## BaHgAsF [P4/nmm]
GGA-PBEsol results
remark: without LO-TO splitting
highest optical phonon frequency at Γ: 237 cm-1

## Au2Pd3NiIn2 [Amm2]
MACE-MPA-0 (machine-learned potential) results
remark: without LO-TO splitting
highest optical phonon frequency at Γ: 171 cm-1

## Sc2AsSe [Pmmn]
HSE results
remark: without LO-TO splitting
highest optical phonon frequency at Γ: 275 cm-1

## MgHgSn2Sb4 [I-4]
PET-OMAD-S (machine-learned potential) results
remark: without LO-TO splitting
highest optical phonon frequency at Γ: 256 cm-1

## Ga2TeSe [P6_3mc], +0.8% biaxial strain parallel to (0001)
r2SCAN+D3(BJ) results
remark: without LO-TO splitting
highest optical phonon frequency at Γ: 294 cm-1

## scheelite-type RbReO4, +1% biaxial strain parallel to (100)
GGA-PBEsol results
remark: without LO-TO splitting
highest optical phonon frequency at Γ: 979 cm-1

## Ti2FeAuCo2Al2 [P-4m2]
SevenNet-l3i5 (machine-learned potential) results
remark: not the ground state; doubtful: it relaxed to a cell whose proportions differ from the given one's by over 8%; without LO-TO splitting
highest optical phonon frequency at Γ: 332 cm-1

## Ba2PtFeZn6 [Fm-3m]
SevenNet-l3i5 (machine-learned potential) results
remark: without LO-TO splitting
highest optical phonon frequency at Γ: 314 cm-1

## UNi4Al [F-43m], +1% biaxial strain in the (001) plane
GGA-PBEsol results
remark: without LO-TO splitting
highest optical phonon frequency at Γ: 376 cm-1

## MoCoSi [F-43m]
PET-OMat-S (machine-learned potential) results
remark: without LO-TO splitting
highest optical phonon frequency at Γ: 317 cm-1

## CdMg3Zn4Se8 [P3m1]
PET-OMAD-S (machine-learned potential) results
remark: without LO-TO splitting
highest optical phonon frequency at Γ: 321 cm-1

## Ca3Fe2CuO8 [Pmmm]
CHGNet 0.3.0 (machine-learned potential) results
remark: without LO-TO splitting
highest optical phonon frequency at Γ: 644 cm-1